Calculated properties

| Compound | Space group | Case | Functional | Remark | Highest phonon wavenumber at q = 0 (without LO–TO splitting) [1/cm] |
|---|---|---|---|---|---|
| GdCuInO4 | I4mm | - | MACE-MPA-0 (machine-learned potential) | without LO-TO splitting | 559 |
| Ba2HgO3 | C2/c | - | MACE-MPA-0 (machine-learned potential) | without LO-TO splitting | 417 |
| CsVBr3 | P6_3/mmc | biaxial ε∥ = +1.5%, (10-10) plane | r2SCAN | not the ground state; without LO-TO splitting | 266 |
| Cd2TiGeO6 | R3 | - | PBE | without LO-TO splitting | 644 |
| GaB2PAs2 | P3m1 | - | PBEsol | without LO-TO splitting | 662 |
| Sn2GeSiO8 | Cmm2 | - | rigid-ion Morse (force field) | without LO-TO splitting | 943 |
| La2TiScO6 | P4/mmm | - | PET-OMat-S (machine-learned potential) | without LO-TO splitting | 707 |
| AgSn | Pm-3m | keeping the AgPb lattice | r2SCAN | without LO-TO splitting | 46 |